Computed values

- Al₂SSe₂ in I4₁md, P = 4 GPa: DFT-PBEsol volume 23.7 Å³/atom
- stannite CuMn₂InSe₄, +1% axial strain along [110] at fixed cross-section: MACE-MPA-0 (machine-learned potential) energy relative to the unstrained cell 0.546 meV/atom, uniaxial stress, positive in tension 0.679 GPa